SrFe2As2 (Sr-122) (I4/mmm), (101) slab, 11.3 Å film / PBEsol (remark: doubtful: it includes the strain energy of another functional's geometry) / surface energy σ: 1.46 J/m^2
(10-10) SiGe5C6 surface (P31m), 4.8 Å film / rVV10 (remark: doubtful: it includes the strain energy of another functional's geometry) / surface energy σ: 0.98 J/m^2
HfMoFe2Sb2 (R3m), (11-20) surface, 8.4 Å film / PBE (remark: doubtful: it includes the strain energy of another functional's geometry) / surface energy σ: 1.75 J/m^2
(110) AgPbSn surface (Fmmm), 9.9 Å film / LDA (remark: doubtful: it includes the strain energy of another functional's geometry) / surface energy σ: 0.68 J/m^2